First-principles data

Task: estimate the r2SCAN meta-GGA result for monoclinic PbTaF7 (P2_1/m).
Answer: hole polaron level depth (ε_pol − E_VBM) 3.64 eV and self-trapping energy E_ST of a hole 1.15 eV